Simulation summary

Formula & Space group & System & Functional & Remark & Formation energy with Fermi level in mid gap [eV] \\
\hline
K6Na3GaSb4 & P63/mmc & K vacancy, in the growth that favours it most & r²SCAN+rVV10 with HSE06 band edges & further charges may be stable & 0.56 \\
Mg2AsN3 & Cmc2_1, orthorhombic & H_i defect, in the growth environment that most promotes this defect & r²SCAN with HSE06 band edges & - & 1.29 \\
Ag2PO3F & C2/c & Pr on Ag's site, site 4e at 0 0.03 0.25, in the growth that favours it most & r²SCAN with HSE06 band edges & further charges may be stable & 2.33 \\
half-Heusler NbRuSb & F-43m & Sb vacancy, in the growth that favours it most & r²SCAN with HSE06 band edges & - & 4.54 \\
LiBaAs & P-6m2, hexagonal & v_As defect, in the growth environment that most promotes this defect & r²SCAN+rVV10 with HSE06 band edges & further charges may be stable & 0.28 \\
Mg2Pt3O8 & C2/m, monoclinic & H_i defect, in equilibrium with the host's decomposition products & r²SCAN with HSE06 band edges & - & 1.09 \\
wurtzite-stannite Ag2HgSnSe4 & - & La_Hg defect, in the growth environment that most promotes this defect & r²SCAN+rVV10 with HSE06 band edges & - & 0.93 \\
Cu2HgGeTe2Se2 & C2, monoclinic & Sb_Ge defect, in the growth environment that most promotes this defect & r²SCAN+rVV10 with HSE06 band edges & - & 0.85 \\